DFT results

YCoBN (P4/nmm); r²SCAN; reflectance (450 nm) 40 %; reflectance (550 nm) 39 %; reflectance (633 nm) 43 %; reflectance (650 nm) 43 %
C18H16Cl2N2O10 (P-1); r2SCAN+rVV10; gap slope with pressure -55.9 meV/GPa; theoretical gap slope with log volume 0.71 eV; theoretical least direct gap slope with log volume 0.65 eV; hydrostatic bulk modulus 12.6 GPa